DFT results

| Compound | Space group | Method | Reflectance at 450 nm [%] | Reflectance at 550 nm [%] | Reflectance at 633 nm [%] | Reflectance at 650 nm [%] |
|---|---|---|---|---|---|---|
| cubic Zr3Ni20B6 (zirconium nickel boride) | No. 225 | r²SCAN | 50 | 58 | 56 | 57 |